DFT results

[Hartree-Fock] VTa2O6 [C2/m]: max. atomic spin moment ms = 2.781 Bohr magnetons